DFT results

At the rev-vdW-DF2 level, Au2AgPd2Zn2 [C2/m] shows a theoretical Eg of 0.00 eV.